Simulation summary

Li2(N3)Cl [C2/m]
functional: r²SCAN
εs: 12.7

LiGa3 [Pm-3m, #221]
functional: r²SCAN
electron-phonon resistivity at 300 K: 7.2 μΩ·cm

CaAlSiH [P3m1, #156]
functional: r²SCAN
magnetic moment per atom: 0.00 μB per atom

In6Te2Se7 [Cm, #8]
functional: r2SCAN+rVV10, averaged at 300 K
direction-averaged hole mass: 1.339 m₀